Simulation summary

## bixbyite indium oxide, N–H complex (N_{O}–H_{i}), net spin 1 μB at charge +1 and 0 μB at charge 0, in a metastable form at charge +1
DD-r²SCAN results
remark: one charge is never the lowest (negative U); such values missed their lab check
spectral width of the emission at T = 0 K (e⁻ capture, initial q = +1): 0.51 eV

## rutile germanium dioxide, Cr substituting for Ge (CrGe), net spin 1 μB at charge +1 and 2 μB at charge 0
HISS results
remark: a lower electronic state was found; such values missed their lab check
spectral width of the emission at T = 0 K (e⁻ capture, initial q = +1): 0.62 eV

## monoclinic gallium oxide, F–vacancy complex (FO–VGa), on the Ga site with 4 O neighbours at a mean 1.84 Å and the O site with 3 Ga neighbours at a mean 1.91 Å, net spin 1 μB at charge -1 and 0 μB at charge -2, in a metastable form at charge -1
DD-r²SCAN results
remark: such values missed their lab check
spectral width of the emission at T = 0 K (e⁻ capture, initial q = -1): 0.61 eV

## monoclinic zirconia, Tc substituting for Zr (TcZr), net spin 1 μB at charge -2 and 2 μB at charge -3
r2SCAN results
remark: the spin is unsure; a lower electronic state was found; one charge is never the lowest (negative U); one vibration describes it poorly; one charge would lose its carrier to a band; the host also self-traps holes; such values missed their lab check
emission FWHM at 0 K for hole capture in charge state -3: 0.42 eV

## beta-Si3N4 (P63/m), Ti on Si's site next to a vacancy of N, on the N site with 3 Si neighbours at a mean 1.74 Å, net spin 0 μB at charge -1 and 1 μB at charge -2, in a metastable form at charge -1
HSE06 results
remark: such values missed their lab check
spectral width of the emission at T = 0 K (e⁻ capture, initial q = -1): 0.53 eV
emission FWHM at 0 K for hole capture in charge state -2: 0.54 eV

## zincblende silicon carbide, C interstitial (C_{i}), net spin 0 μB at charge +2 and 1 μB at charge +1
DD-r²SCAN results
remark: a lower electronic state was found; such values missed their lab check
spectral width of the emission at T = 0 K (e⁻ capture, initial q = +2): 0.48 eV
emission FWHM at 0 K for hole capture in charge state +1: 0.45 eV

## zincblende aluminum arsenide (No. 216), Al vacancy defect (VAl), net spin 2 μB at charge +1 and 3 μB at charge 0, in a metastable form at charge +1
HSE06 results
remark: the same atoms are lower as another defect; may be a broken-symmetry spin state; the spin is unsure; such values missed their lab check
spectral width of the emission at T = 0 K (e⁻ capture, initial q = +1): 0.14 eV

## diamond-cubic germanium, In–N complex (InGe–NGe), net spin 0 μB at charge 0 and 1 μB at charge -1
HSE06 results
remark: depends on the cell's size; such values missed their lab check
spectral width of the emission at T = 0 K (e⁻ capture, initial q = 0): 0.05 eV
emission FWHM at 0 K for hole capture in charge state -1: 0.06 eV